DFT results

FrCsPtH2 (P4/mmm) / SCAN+rVV10 / volume: 25.8 Å³ per atom